Simulation summary

1. freestanding monolayer h-BN with adsorbed NF3, undissociated, 0.74 molecules/nm²: r2SCAN+rVV10 shortest nonbonded F···B distance between adsorbate F and surface B 3.13 Å, largest change in F-N bond length on adsorption 0.002 Å